DFT results

With r2SCAN ΔSCF on r2SCAN+rVV10 geometries, we obtain for an O atom (bonded to O and Si of the surface) of adsorbed atomic O on amorphous SiO₂ surface at a coverage of 4.1 Si-CH₃ groups per nm² (adsorbed at an areal density of 0.69/nm²) (remark: not checked against measurements; one small patch, and a learned potential made the glass; at best metastable, as a reacted form is lower; a bond of the surface opens) an initial-state part of the O 1s shift (relative to O bonded to 2 H in gaseous H2O) of 1.26 eV. With PBEsol ΔSCF on r2SCAN+rVV10 geometries, we obtain for an F atom (in F5W; bonded to W, and to Hf of the surface; F-W 2.12 Å, F-surface Hf 2.10 Å) of reacted WF6 (split into F5OW (with O from the slab, on Hf) and F (on Hf)) on bare monoclinic HfO2(001) (coverage 0.95 per nm²) (remark: its lab check passed, but had no case like this; the surface is metastable, as it has a lower form; other products may be lower) a core-level F 1s binding energy (from the vacuum level of the adsorbate-free surface, calibrated to one measured line) of 691.54 eV.